First-principles data

According to DFT (PBEsol), BaCaHf2O6 in P4/mmm, tetragonal has a CBM effective mass of 0.48 m0. According to DFT-LDA, a sheet of antimony(III) telluride (Sb2Te3) (+4% uniaxial strain in its plane, at right angles to a shortest lattice vector) has a CBM effective mass of 0.10 m0. At the rSCAN level, CuAu-ordered AlInAs2 in P-4m2 shows a CBM effective mass of 0.08 m0. At the DFT-LDA level, Hf3SnO8 in P-43m (at 5 GPa) shows a CBM effective mass of 0.91 m0.